- luzonite Ga₀.₇₅Al₀.₂₅As, La replacing Al (La_{Al}), an ordered alloy: HSE (remark: this charge state isn't settled) nearest-neighbor La-As distance (charge state 0) 2.78 Å, off-center displacement of La (charge state 0) 1.07 Å